Computed values

crystal  space group  functional  remark  formation energy per atom [eV/atom]
CsPS2  #166  MACE-MPA-0 (machine-learned potential)  -  -0.25
BaClO2Sb  #63  GGA-PBEsol  -  -2.17
MgSe3TeZn3  #25  rMS-RPBEl  -  -0.71
Sn4S2SeTe  C2/m  DFT-LDA  -  -0.38
barium yttrium tantalate  #12  r2SCAN meta-GGA  -  -3.52
As4B2Ga3Sb  #44  GGA-PBEsol  -  0.02
Ge2SSe2Te  P3m1  rev-vdW-DF2  -  -0.12
HfMo2Si4Ti  #6  r2SCAN meta-GGA  -  -0.51
Hg4S3Se3Zn2  #1  r2SCAN meta-GGA  -  -0.46
CaGa3Ru2  #191  HSE06 hybrid DFT  -  -0.42
CuNV2Zr  #123  mBEEF  -  -0.59
lithium orthoniobate  #139  MACE-MPA-0 (machine-learned potential)  -  -2.45
CdHg2ZnS4  Cm  DFT-LDA  -  -0.52
RbLuTe2  P63/mmc  r2SCAN meta-GGA  -  -1.58
Pd2AuAl  P4/mmm  DFT-LDA  -  -0.64
As3Br4Cd4Sb  #8  MS1  doubtful: it includes the strain energy of another functional's geometry  -0.43
Al3As5In2  #119  GGA-PBEsol  -  -0.33
Be2Hg2STe3  Pmm2  optB86b-vdW  -  -0.24
Ag2MgSnTe4  #82  SevenNet-l3i5 (machine-learned potential)  -  -0.34
Be2P3SbSi2  #5  PET-OMat-S (machine-learned potential)  -  -0.23
Au4Mg2Ni  #139  optB86b-vdW  -  -0.34
GeSc3  #221  TPSS  -  -0.43
AlTi2  #71  PBEsol+SOC  doubtful: it includes the strain energy of another functional's geometry  -0.30
Ba3LaO4  C2/m  HSE06 hybrid DFT  -  -2.65